| compound | case | theory | remark | Bader charge of the reacting Si atom at the transition state [e] | Bader charge of the reacting O atom at the transition state [e] | Bader charge of the reacting Hf atom at the transition state [e] | Bader charge of the reacting Cl atom at the transition state [e] |
|---|---|---|---|---|---|---|---|
| amorphous SiO2 surface with a Si-CH3 density of 4.1 nm⁻² | reaction HfCl4 → HfCl3* + Cl*, slab cell with a surface area of 1.45 nm² | r2SCAN+rVV10 | an unconfirmed saddle; one patch of a glass that a learned potential made; the slab may have a lower form | 3.14 | -1.54 | 2.48 | -0.70 |